Computed values

Crystal & Space group & System & Theory & ΔE$_f$ [eV atom⁻¹] & expt. \\
\hline
tetragonal LaPb & P4/mmm, no. 123 & treated as non-magnetic & DFT (r2SCAN) & -0.73 & - \\
triclinic PbCdP$_2$Se$_6$ & P$\bar{1}$, no. 2 & - & DFT (r2SCAN) & -0.40 & - \\
tetragonal zirconium oxide sulfide & - & - & r2SCAN+rVV10 & -2.84 & - \\
orthorhombic LaPdH$_4$ & Cmcm, no. 63 & - & DFT-PBEsol & -0.58 & - \\
trigonal Co$_2$Ir$_7$C & P$\bar{3}$m1, no. 164 & - & DFT (r2SCAN) & 0.12 & - \\
monoclinic In$_2$S$_2$Br & C2/m, no. 12 & - & optB86b-vdW & -0.61 & - \\
monoclinic Hg$_3$Ta$_2$F$_{12}$ & C2/m, no. 12 & - & hybrid DFT (HSE06) & -2.75 & - \\
orthorhombic GaAl & Cmcm, no. 63 & - & DFT (r2SCAN) & 0.06 & - \\
cubic lanthanum monobismuthide & Fm$\bar{3}$m, no. 225 & - & r2SCAN+rVV10 & -1.30 & formation enthalpy = -53 kcal/mol (NaCl type) \\
tetragonal La$_2$ZnO$_4$ & I4/mmm, no. 139 & - & r2SCAN+rVV10 & -3.09 & - \\
monoclinic HfSeS$_2$ & Pm, no. 6 & - & r2SCAN+rVV10 & -1.33 & - \\
orthorhombic hydrogen fluoride & Cmc2$_1$, no. 36 & - & DFT (r2SCAN) & -1.63 & - \\